Calculated properties

With r2SCAN, we obtain for the (210) cubic RhZrGe surface [#216] a work function of 4.2 eV.
Calculations on rhombohedral GdNaO2 [#166] with PBEsol, at the ground state's structure yield an estimated depth of Ce³⁺'s 5d level below the conduction band of 0.10 eV.
With r2SCAN, we obtain for cubic AlGaRu2 [#225] a bulk modulus of 226 GPa.
Calculations on tetragonal W2TaGe [#129] with PBEsol yield a shear modulus of 123 GPa and a Young's modulus of 313 GPa.
With r²SCAN+rVV10, we obtain for monoclinic Sc10Cu4Tl5Se4S16 [#10] a bulk modulus of 52 GPa.
Calculations on tetragonal Cd2Rh3Sc2 [#139] with r2SCAN yield a formation energy of -0.7 eV per atom.
Calculations on a vacant oxygen site in triclinic Hf3Zn8Mg24Li4O40 [#1] with the study of a defect in DD-RSH-CAM (with r²SCAN's lattice and size correction) yield a defect's deepest level by DD-RSH-CAM, from the nearer band edge of 3.02 eV and an anion vacancy's donor level below the conduction-band bottom, by DD-RSH-CAM of 2.80 eV.
With r2SCAN, we obtain for monoclinic Nb8NaC6As4 [#6] a formation energy of -0.6 eV per atom.
Calculations on monoclinic TiCuTeO6 [#5] with r2SCAN yield a largest atomic moment of 0.71 μB, a magnetisation of 0.00 T and a lead of parallel spins over the best other order of -13 meV per magnetic atom.
Calculations on cubic TiS2 [Fd-3m] with r²SCAN+rVV10 yield a shear modulus of 35 GPa and a Young's modulus of 88 GPa.
Calculations on the (201) orthorhombic Nb2N3 surface [#62] with r2SCAN yield a surface energy of 1.9 J/m².
With r2SCAN, we obtain for monoclinic VO2F [#9] a volume of 12 Å³ per atom.
With the study of a defect (r²SCAN+rVV10, against HSE06's band edges), we obtain for iron at the aluminum position in trigonal Al2Mg2S5 [#164] a defect's formation energy in mid-gap, under the growth that favours it of -0.05 eV.
Calculations on orthorhombic CsBS6 [#31] with r²SCAN+rVV10 yield a net magnetic moment of 0.0 μB per atom.
Calculations on CoAl5 [I4/mcm] with r2SCAN yield a net magnetic moment of 0.0 μB per atom.
With r²SCAN+rVV10, we obtain for the (010) orthorhombic Sc2TeSe2 surface [#71] a surface energy of 0.5 J/m².
With r²SCAN+rVV10, we obtain for monoclinic Cr2Ge3O12 [#14] a bulk modulus of 110 GPa.
With r2SCAN, we obtain for monoclinic Pt4Ni5 [#12] a formation energy of -0.1 eV per atom.
Calculations on the (101) surface of Cs2Ba4CuZn4Ge4Si25 [I-4] with r2SCAN yield a surface energy of 0.8 J/m².
With r2SCAN, we obtain for cubic Co4CsAs12 [#204] a net magnetic moment of 0.1 μB per atom.
Calculations on monoclinic HfGe2MoTe3O2F16 [#5] with HSE06 yield a calculated band gap of 2.8 eV.
Calculations on half-Heusler MgCuSb [F-43m] with r2SCAN yield a density of 5.88 g/cm³, an energy above competing phases of -50 meV/atom, a cohesive energy of 3.05 eV/atom and a states at Fermi level of 0.11 per eV per atom.
Calculations on tetragonal AlCo4N5 [#82] with r2SCAN yield a formation energy of -0.1 eV per atom.
Calculations on Na3Fe3Te2O12 [Ia-3d] with r²SCAN+rVV10 yield a shear modulus of 49 GPa and a Young's modulus of 127 GPa.